Simulation summary

[r2SCAN meta-GGA] lanthanum actinium indium nitride (LaAcInN3) (P21/m): electron density-of-states effective mass = 1.2 m0, effective conduction band density of states (300 K) = 3.5e+19 per cm³, gap to the next-higher conduction band = 0.19 eV, mh* = 1.2 m0, m*_DOS,h = 2.7 m0, valence band effective density of states Nv at 300 K = 1.1e+20 per cm³